When a 5-layer stack of InSe in AbbA CaaC BccB CaaC AbbA stacking (sites lettered from the bottom, anions in capitals) is calculated with r2SCAN+rVV10 (remark: not checked against measurements), the valence-band maximum (VBM) energy referenced to the upper vacuum level, at a fraction 0.07 of the path from Γ to K is -5.670 eV, the contribution of layer 1 from the bottom to the valence band maximum is 10 %, the contribution of layer 2 from the bottom to the valence band maximum is 24 %, the contribution of layer 3 from the bottom to the valence band maximum is 32 %, the contribution of layer 4 from the bottom to the valence band maximum is 24 % and the contribution of layer 5 from the bottom to the valence band maximum is 10 %.
We ran r2SCAN+rVV10 on the AcBbA BcCaB configuration of double-layer In₂Te₃ (α-In₂Se₃ structure type, inner cations tetrahedral, outer cations octahedral) (registry given bottom first, anions in caps) (remark: not checked against measurements; a layer's own planes slip at some shifts, so it may keep its form only by symmetry) and found that its VBM vs. upper vacuum level (at 0.29 of Γ→M) is -5.792 eV, its contribution of layer 1 from the bottom to the valence band maximum is 1 %, its contribution of layer 2 from the bottom to the valence band maximum is 99 %, its EC(Γ) − E_vac,top is -5.002 eV, its CBM weight on layer 1 from the bottom is 50 % and its CBM weight on layer 2 from the bottom is 50 %.
When SnSSe on ZrSe₂ with the S plane at the interface (S-Sn-Se upward), AbC BcA stacking (stacking listed bottom to top, anions in uppercase, layers strained to a common in-plane lattice constant) is calculated with optB86b-vdW (remark: not checked against measurements; rough, as the gap is nearly or fully closed), the vacuum-aligned VBM (upper-side vacuum) is -5.481 eV and the CB edge position vs. top vacuum level is -5.336 eV.
When a parallel bilayer of CdI2-type ZnBr2 on ZrSe2 in AbC BcA stacking (sites lettered from the bottom, anions in capitals, strained to a common lattice) is calculated with r2SCAN+rVV10 (remark: not checked against measurements), the VBM at Γ relative to the vacuum level above is -5.868 eV, the contribution of layer 1 from the bottom to the valence band maximum is 100 %, the contribution of layer 2 from the bottom to the valence band maximum is 0.00 %, the EC(M) − E_vac,top is -5.134 eV, the CBM weight on layer 1 from the bottom is 100 % and the CBM weight on layer 2 from the bottom is 0.00 %.
We ran r2SCAN+rVV10 on monolayer GaSe-type InS on a polar monolayer of α-In2Se3-type Ga2Se3 (1×1 on 1×1 cells, the polar layer strained to fit, the polar layer's dipole towards GaSe-type InS, which lies on its fourfold side) (remark: not checked against measurements) and found that its VBM vs. upper vacuum level (at 0.33 of Γ→M) is -5.339 eV, its contribution of layer 1 from the bottom to the valence band maximum is 100 %, its contribution of layer 2 from the bottom to the valence band maximum is 0.00 %, its EC(Γ) − E_vac,top is -4.434 eV, its CBM weight on layer 1 from the bottom is 27 % and its CBM weight on layer 2 from the bottom is 73 %.
When a bilayer of BiTeBr (Te-Bi-Br from the bottom) in AbC BcA stacking (registry given bottom first, anions in caps) is calculated with r2SCAN+rVV10 (remark: not checked against measurements), the valence-band maximum (VBM) energy referenced to the upper vacuum level, at a fraction 0.24 of the path from Γ to K is -6.753 eV, the contribution of layer 1 from the bottom to the valence band maximum is 4 %, the contribution of layer 2 from the bottom to the valence band maximum is 96 %, the EC(Γ) − E_vac,top is -5.530 eV, the CBM weight on layer 1 from the bottom is 93 % and the CBM weight on layer 2 from the bottom is 7 %.
When a bilayer of H-MoSTe (Te-Mo-S from the bottom) on H-MoSTe (S-Mo-Te from the bottom) in AbA CbC stacking (registry given bottom first, anions in caps) is calculated with optB86b-vdW (remark: not checked against measurements), the vacuum-aligned VBM (upper-side vacuum) is -6.072 eV and the CB edge position vs. top vacuum level is -5.100 eV.
When the In₂S₃/In₂S₃ bilayer with α-In₂Se₃-type layers, sixfold sides facing each other and stacking sequence AbBcA BaCcB (compressive normal stress of 4 GPa across the layers, letters run bottom to top, capital letters denote anions) is calculated with HSE06 on r2SCAN+rVV10 geometries (remark: not checked against measurements; a layer's own planes slip at some shifts, so it may keep its form only by symmetry), the valence-band maximum (VBM) energy referenced to the upper vacuum level, at a fraction 0.39 of the path from Γ to K is -5.592 eV, the contribution of layer 1 from the bottom to the valence band maximum is 50 %, the contribution of layer 2 from the bottom to the valence band maximum is 50 %, the EC(Γ) − E_vac,top is -4.003 eV, the CBM weight on layer 1 from the bottom is 54 % and the CBM weight on layer 2 from the bottom is 46 %.
When an α-In2Se3-type monolayer of GaInSe2Te (Se-Ga-Te-In-Se from the bottom) (relaxed from a polar start, fourfold metal below and sixfold above) is calculated with HSE06 on r2SCAN+rVV10 geometries (remark: not checked against measurements; rough, as the gap is nearly or fully closed; another form is lower than the polar one), the VBM at Γ relative to the vacuum level above is -5.785 eV and the EC(Γ) − E_vac,top is -5.756 eV.
We ran rev-vdW-DF2 on an AbA–BcB–AbA–CaC–AbA–BcB-stacked 6-layer MoS₂ slab (registry given bottom first, anions in caps) (remark: not checked against measurements) and found that its vacuum-aligned VBM (upper-side vacuum) is -5.568 eV and its CB edge position vs. top vacuum level is -4.660 eV.
When 6-layer WS₂ in the AbA CaC AbA BcB CaC AbA stacking sequence (registry given bottom first, anions in caps) is calculated with HSE06 on r2SCAN+rVV10 geometries (remark: not checked against measurements), the VBM at Γ relative to the vacuum level above is -5.601 eV, the contribution of layer 1 from the bottom to the valence band maximum is 0.00 %, the contribution of layer 2 from the bottom to the valence band maximum is 4 %, the contribution of layer 3 from the bottom to the valence band maximum is 14 %, the contribution of layer 4 from the bottom to the valence band maximum is 32 % and the contribution of layer 5 from the bottom to the valence band maximum is 38 %.
We ran HSE06 on r2SCAN+rVV10 geometries on monolayer NbOI₂ in the NbOI₂-type structure (strain of -2% along the halogen-bridged axis, metal-oxygen chain lattice constant held, relaxed from polar initial positions) (remark: not checked against measurements) and found that its VBM at Γ relative to the vacuum level above is -5.922 eV and its energy of the conduction band bottom at Y with the top-side vacuum level set to zero is -4.156 eV.
When a bilayer of HfSSe (Se-Hf-S from the bottom) on SnS2 in AbC BcA stacking (sites lettered from the bottom, anions in capitals, strained to a common lattice) is calculated with LDA (remark: not checked against measurements), the vacuum-aligned VBM (upper-side vacuum) is -5.773 eV and the CB edge position vs. top vacuum level is -5.387 eV.
We ran LDA on a bilayer of GaSe-type Ga2SeTe (Se-Ga-Ga-Te from the bottom) in AbbA CbbC stacking (registry given bottom first, anions in caps) (remark: not checked against measurements) and found that its vacuum-aligned VBM (upper-side vacuum) is -4.983 eV and its CB edge position vs. top vacuum level is -4.043 eV.
When PtSSe on HfS₂ with the S plane at the interface (S-Pt-Se upward), AbC BcA stacking (stacking listed bottom to top, anions in uppercase, layers strained to a common in-plane lattice constant) is calculated with HSE06 on r2SCAN+rVV10 geometries (remark: not checked against measurements), the valence-band maximum (VBM) energy referenced to the upper vacuum level, at a fraction 0.24 of the path from Γ to K is -5.991 eV, the contribution of layer 1 from the bottom to the valence band maximum is 20 %, the contribution of layer 2 from the bottom to the valence band maximum is 80 %, the EC(M) − E_vac,top is -4.209 eV, the CBM weight on layer 1 from the bottom is 100 % and the CBM weight on layer 2 from the bottom is 0.00 %.
When a parallel bilayer of H-WTe2 on PtS2 in AbC AbA stacking (stacking listed bottom to top, anions in uppercase, layers strained to a common in-plane lattice constant) is calculated with LDA (remark: not checked against measurements), the vacuum-aligned VBM (upper-side vacuum) is -4.983 eV and the CB edge position vs. top vacuum level is -4.266 eV.